(101) surface of α-cristobalite SiO2 with 4.9 Q³ silanols/nm², band of the Si-O stretch of OH bonded to Hf and Si (one mode per cell) at the reacting site after the step Hf-O-H* + ZnEt2 → Hf-O-ZnEt* + C2H6 (earlier: HfCl4 binds at O-H and loses Cl as HCl, then H2O replaces the grafted group's Cl with OH, releasing HCl (three times)), computational cell 1.6 nm² in area | PBEsol (remark: such values missed their lab check in r2SCAN+rVV10; another conformer than in r2SCAN+rVV10; the product may have lower forms) | ν̃_harm: 824 cm^-1
(0001)-oriented β-Si3N4 with 6.0 NH2 and 6.0 NH surface species per nm², band of the antisymmetric N-H stretch of NH2 bonded to Si (one mode per cell) at the reacting site after the step N-HfCl(NH2)2* + NH3 → N-Hf(NH2)3* + HCl (earlier: HfCl4 binds at N-H and loses Cl as HCl, then NH3 replaces the grafted group's Cl with NH2, releasing HCl (twice)), computational cell 1.5 nm² in area | r2SCAN+rVV10 (remark: such values missed their lab check in r2SCAN+rVV10; the product may have lower forms) | ν̃_harm: 3572 cm^-1 | Morse estimate of the anharmonic vibrational wave number: 3414 cm^-1 | harmonic vibrational frequency upon H-to-D isotopic substitution: 2630 cm^-1
amorphous InGaZnO4 with 6.9 OH per nm², band of the Si-O stretch of O bonded to Ga and Si (mixed with the scissor of SiH2 bonded to two O; one mode per cell) at the reacting site after the step O-SiH3* + H2O → O-SiH2(OH)* + H2 (earlier: SiH3(NiPr2) binds at O-H and loses NiPr2 as HNiPr2), 1.2 nm² cell | r2SCAN+rVV10 (remark: such values missed their lab check in r2SCAN+rVV10; one small patch, and a learned potential made the glass; the product may have lower forms) | ν̃_harm: 1006 cm^-1 | harmonic vibrational frequency upon H-to-D isotopic substitution: 1008 cm^-1